Within r2SCAN+rVV10, a tetragonal P4mm PbZr0.5Ti0.5O3(001) slab between two Co-terminated CoAl(001) contacts held at the same potential (16 cation planes thick, ending in (Zr,Ti)O2 below and PbO above, ordered alloy, CsCl-type CoAl strained to fit the film, abrupt single-domain model, polarized toward the top interface, at the interface that the polarization points away from) (remark: not checked against measurements) is found to have an areal density of O(film)–Co(electrode) contacts of 12.6 per nm², a minimum O(film)–Co(electrode) interatomic distance d_min of 1.85 Å, a mean contact distance d(O_film–Co_electrode) of 1.85 Å, an areal density of Zr(film)–Co(electrode) contacts of 12.6 per nm², a minimum Zr(film)–Co(electrode) interatomic distance d_min of 2.88 Å and a mean contact distance d(Zr_film–Co_electrode) of 2.95 Å.